{"formula": "P12Ru4Th", "sg": "#204", "case": "free holes", "xc": "HSE06+SOC", "thermoelectric power at 600 K and a carrier density of 1e+18 cm⁻³ [uV/K]": 182, "thermoelectric power at 600 K and a carrier density of 1e+19 cm⁻³ [uV/K]": 199, "thermoelectric power at 600 K and a carrier density of 1e+20 cm⁻³ [uV/K]": 70}